DFT results

LAK on r²SCAN geometries run on a-InGaZnO4 model prepared by cooling at 270 K/ps, O atom (bonded to 2 In and 1 Ga; 1.74 Å from the defect) at interstitial H (charge -1; as a hydroxyl; nearest metals In at 2.5 Å, In at 2.5 Å, In at 2.8 Å, Zn at 2.8 Å and In at 3.0 Å) (remark: such values missed their lab check; a learned potential made the glass; metals trap two of the electrons, and in HSE06 such forms are almost never as stable as charge +1) finished: ¹⁷O quadrupolar coupling constant C_Q = -2.54 MHz